## SiH2(NHtBu)2 adsorbed on α-cristobalite SiO2(101) with 4.9 Si-CH3 per nm², coverage 0.61 per nm², intact
r2SCAN+rVV10 results
shortest nonbonded distance from adsorbate H to surface O: 2.51 Å
largest change in Si-N bond length on adsorption: -0.013 Å
largest change in Si-H bond length on adsorption: 0.010 Å